With harmonic transition-state theory on optB88-vdW//rev-vdW-DF2, we obtain for cyclo[C(CH$_{2}$CH)CH(O)CHCHCHCH]* + O* → cyclo[C(CHCH)CH(O)CHCHCHCH]* + OH* on Ru(10$\bar{1}$1) (remark: the same calculation in rev-vdW-DF2 missed its lab check on barriers) a log10(k$_{f}$/s⁻¹) at 200 °C, per site at unit coverages of -0.2, a log10(k$_{f}$/s⁻¹) at 300 °C, per site at unit coverages of 2.2, a log10(k$_{f}$/s⁻¹) at 400 °C, per site at unit coverages of 3.9 and a log₁₀(k_−1/s⁻¹), reverse step, per site with θ = 1 for each reacting adsorbate, T = 300 °C of 2.3.
With harmonic transition-state theory on r²SCAN+rVV10//rev-vdW-DF2, we obtain for the reaction MoH2(cyclo[CCHCHCHCH])(Cp)* → MoH2(Cp)* + cyclo[CCHCHCHCH]* on Mo(111) (remark: the same calculation in rev-vdW-DF2 missed its lab check on barriers) a log10(k$_{f}$/s⁻¹) at 200 °C of 6.5, a log10(k$_{f}$/s⁻¹) at 300 °C of 7.7, a log10(k$_{f}$/s⁻¹) at 400 °C of 8.4 and a log₁₀(k_−1/s⁻¹), reverse step, per site with θ = 1 for each reacting adsorbate, T = 300 °C of 5.2.